Computed values

4H-silicon carbide (P63mc), migration of the O_C–V_C pair, path: the lowest for long-range travel within one plane, charge 0; DFT-HSE06 (remark: a rival form or path lies close; not checked against measurements); lowest principal value of the saddle's elastic dipole less the ground state's orientation average (positive if it expands the crystal): -13.5 eV; middle principal value of the saddle's elastic dipole less the ground state's orientation average (positive if it expands the crystal): 6.4 eV; highest principal value of the saddle's elastic dipole less the ground state's orientation average (positive if it expands the crystal): 17.3 eV